CuPt in C2, -3.6% equibiaxial strain in (100)
functional: PBEsol
average volume per atom: 12.8 Å³/atom

SnMnAgSe4 in Imma
functional: AM05
magnetic moment: 0.37 μB per atom